Calculations on wurtzite CdS (P63mc) (+1.2% biaxial strain in the (0001) plane) with GGA-PBEsol yield a lowest optical phonon at the zone centre (negative if imaginary) of 44.41 cm⁻¹.
Calculations on Zn₂MgCd₃O₆ (P31m) with MACE-MPA-0 (machine-learned potential) yield a lowest optical phonon at the zone centre (negative if imaginary) of 71.77 cm⁻¹.
With GFN1-xTB (tight binding), we obtain for GeSi₅ (P2/m) a lowest optical phonon at the zone centre (negative if imaginary) of 67.40 cm⁻¹.
Calculations on Au2SO4 (Fddd) with PBE+D3(BJ) yield a lowest optical phonon at the zone centre (negative if imaginary) of 18.21 cm⁻¹.
Calculations on gamma-MoC with GGA-PBE yield a lowest optical phonon at the zone centre (negative if imaginary) of 516.9 cm⁻¹.
Calculations on beta-H₂CdO₂ (-1% uniaxial strain along [0001]) with PBE+D3(BJ) yield a lowest optical phonon at the zone centre (negative if imaginary) of 234.6 cm⁻¹, a mean electronic relative permittivity of 3.554, a long-wavelength refractive index (mean over directions) of 1.885 and a birefringence (extraordinary less ordinary index) of -0.210. In experiments on unstrained H2CdO2 (P-3m1), the refractive index is 1.802 (at 589 nm, in the basal plane).
Calculations on HgMgS₂ (R3m) with PET-OMAD-S (machine-learned potential) yield a lowest optical phonon at the zone centre (negative if imaginary) of 42.55 cm⁻¹.
With MACE-MPA-0 (machine-learned potential), we obtain for CdZnSSe (Pmm2) a lowest optical phonon at the zone centre (negative if imaginary) of 57.39 cm⁻¹.
With GGA-PBEsol, we obtain for hexagonal GaInO₃ (at 3 GPa) a lowest optical phonon at the zone centre (negative if imaginary) of 83.94 cm⁻¹, a mean electronic relative permittivity of 4.473 and a long-wavelength refractive index (mean over directions) of 2.115.
With GGA-PBE, we obtain for marcasite-type RuSb₂ (Pnnm) (-1.5% biaxial strain in the (100) plane) a lowest optical phonon at the zone centre (negative if imaginary) of 81.30 cm⁻¹.
Calculations on NbYSe₄ (P-4m2) with MACE-MPA-0 (machine-learned potential) (remark: doubtful) yield a lowest optical phonon at the zone centre (negative if imaginary) of -44.39 cm⁻¹.
Calculations on CeAg₂As₂ (P-3m1) (-1.5% biaxial strain in the (10-10) plane) with PET-OMat-S+D3(BJ) (machine-learned potential) yield a lowest optical phonon at the zone centre (negative if imaginary) of 79.79 cm⁻¹.
With PET-OMat-S+D3(BJ) (machine-learned potential), we obtain for MoSSe (P6₃mc) a lowest optical phonon at the zone centre (negative if imaginary) of 27.36 cm⁻¹.
With MACE-MPA-0 (machine-learned potential), we obtain for InBPSb (Pmm2) a lowest optical phonon at the zone centre (negative if imaginary) of 60.97 cm⁻¹.
With GGA-PBE, we obtain for Ba2HfO4 (I4/mmm) a lowest optical phonon at the zone centre (negative if imaginary) of 83.41 cm⁻¹, a mean electronic relative permittivity of 4.360, a long-wavelength refractive index (mean over directions) of 2.088 and a birefringence (extraordinary less ordinary index) of 0.024.
With GGA-PBEsol, we obtain for HfGeO₄ (I4₁/a) a lowest optical phonon at the zone centre (negative if imaginary) of 142.1 cm⁻¹, a mean electronic relative permittivity of 4.701, a long-wavelength refractive index (mean over directions) of 2.168 and a birefringence (extraordinary less ordinary index) of -0.065.
With EAM (force field), we obtain for AlNi (R-3m) (+1.6% biaxial strain in the (0001) plane) a lowest optical phonon at the zone centre (negative if imaginary) of 195.4 cm⁻¹.
With PW91, we obtain for rocksalt PbSe (-0.8% biaxial strain in the (001) plane) a lowest optical phonon at the zone centre (negative if imaginary) of 38.40 cm⁻¹.
With PET-OMat-S (machine-learned potential), we obtain for MoW₂Si₆ (C222) (+2.4% biaxial strain in the (100) plane, other dimensions held) a lowest optical phonon at the zone centre (negative if imaginary) of 126.4 cm⁻¹.
Calculations on Al₂CuCo (P4/mmm) (at 4 GPa) with GGA-PBE yield a lowest optical phonon at the zone centre (negative if imaginary) of 158.1 cm⁻¹.
With GGA-PBE, we obtain for AuPd₃ (Pm-3m) (on the lattice of Ag3Au) a lowest optical phonon at the zone centre (negative if imaginary) of 87.22 cm⁻¹.
Calculations on Na2Li2OTe (R3m) with MACE-MPA-0 (machine-learned potential) yield a lowest optical phonon at the zone centre (negative if imaginary) of -133.1 cm⁻¹.
With EAM (force field), we obtain for Fe3Co2Pt (P-3m1) a lowest optical phonon at the zone centre (negative if imaginary) of 120.8 cm⁻¹.
Calculations on SnGe2Si3N8 (Pm) (at 10 GPa) with r²SCAN yield a lowest optical phonon at the zone centre (negative if imaginary) of 78.16 cm⁻¹, a mean electronic relative permittivity of 4.584 and a long-wavelength refractive index (mean over directions) of 2.141.
With GGA-PBE, we obtain for Cs6O2BrI (P4/mmm) a lowest optical phonon at the zone centre (negative if imaginary) of -62.70 cm⁻¹.
Calculations on LaHg2 (P6/mmm) (-3% biaxial strain in the (0001) plane) with GGA-PBEsol yield a lowest optical phonon at the zone centre (negative if imaginary) of 46.36 cm⁻¹.
With GGA-PBE, we obtain for NiMnCl₄ (Cmmm) a lowest optical phonon at the zone centre (negative if imaginary) of 35.15 cm⁻¹.
With PET-MAD-S 1.6 (machine-learned potential), we obtain for Cd₅SSe₂Te₂ (Imm2) a lowest optical phonon at the zone centre (negative if imaginary) of -38.85 cm⁻¹.
With SevenNet-l3i5 (machine-learned potential), we obtain for RuPd₃ (Pm-3m) a lowest optical phonon at the zone centre (negative if imaginary) of 110.3 cm⁻¹.
Calculations on PbSrHfSnO6 (Pmmm) with GGA-PBE yield a lowest optical phonon at the zone centre (negative if imaginary) of -146.8 cm⁻¹.
With MACE-MPA-0 (machine-learned potential), we obtain for CuAu-ordered Ga₂SbAs a lowest optical phonon at the zone centre (negative if imaginary) of 64.29 cm⁻¹.
Calculations on SnSi₂ (I-4m2) with r²SCAN yield a lowest optical phonon at the zone centre (negative if imaginary) of 69.47 cm⁻¹.